Simulation summary

An O atom (bonded to Mo, and to Hf of the surface; one of 2 alike) of intact adsorbed MoO2Cl2 on amorphous HfO2 with 6.7 F per nm² (coverage 0.84 per nm²) was studied in r2SCAN on r2SCAN+rVV10 geometries (remark: one small patch, and a learned potential made the glass; the surface is metastable, as it has a lower form; at best metastable, as a reacted form is lower), where its Bader effective charge of oxygen in the ground state equals -0.87 e.
A surface O atom (bonded to Si, and to V of the adsorbate; level with the adsorbate-free surface's top heavy atom) beside the adsorbed product of the step O-VOCl2* + H → O-VOCl* + HCl (earlier: VOCl3 binds at O-H and loses Cl as HCl) on α-cristobalite SiO2(101) surface with 4.9 single silanol groups per nm² (at a coverage of 0.61/nm²) was studied in r2SCAN on r2SCAN+rVV10 geometries (remark: the product may have lower forms), where its Bader effective charge of oxygen in the ground state equals -1.38 e and its net Bader charge of the core-ionized oxygen atom, core-hole charge included equals -0.81 e.